Zr4PdLi (P4/mmm, No. 123) by GGA-PBEsol => formation energy per atom -0.18 eV/atom
Pd2AlGa (P4/mmm, No. 123) by r2SCAN+rVV10 => electronic density of states near the Fermi level (within about 0.4 eV) 0.296 states/eV per atom